Calculated properties

NaPbSb (P6_3mc) by AM05 => atomic volume 32 Å^3/atom
Cs2Sr2AsBi (P4mm) by vdW-DF3-opt1 => atomic volume 43 Å^3/atom
Pb3HgTe4 (P4/mmm) by PET-MAD-S 1.6 (machine-learned potential) => atomic volume 34 Å^3/atom
KHBr2 (R-3m) by optPBE-vdW (remark: without LO-TO splitting) => ω_max(Γ) 772 cm^-1
K2YBiS4 (P2/m), +0.75% uniaxial strain along [100] by GW (G0W0@r2SCAN) => calculated bandgap 3.3 eV
InAl4SbAs4 (R3m), +1% biaxial strain in the (11-20) plane, other dimensions held by PET-OMAD-S (machine-learned potential) => minimum optical phonon frequency ω_min at the Γ point (imaginary modes negative) 36.66 cm^-1
Ti5S2Se6Te2 (P3m1) by DFT (LDA) (remark: doubtful: it includes the strain energy of another functional's geometry) => formation energy per atom -1.1 eV per atom
MgO (Fm-3m), +2.25% uniaxial strain along [111], other dimensions held by DFT (PBEsol) => energy relative to the unstrained structure 5.022 meV/atom, axial stress under uniaxial loading (tensile positive) 7.650 GPa